crystal  system  theory  lowest Wiberg bond order from In to the ligand's phenolic O  highest Wiberg bond order from In to the ligand's phenolic O  indium–hydroxo Wiberg bond order (WBO)  lowest In–OH2 Wiberg bond index  maximum In–OH₂ Wiberg bond index
[In(C6H4O2)(OH)(H2O)3] (solvent: water)  octahedral, singlet, ligand bound by 2 phenolic O; ligand, in any protonation state: catecholate  ωB97M-V/SMD//B3LYP-D4 with no outer waters  0.43  0.44  0.58  0.23  0.24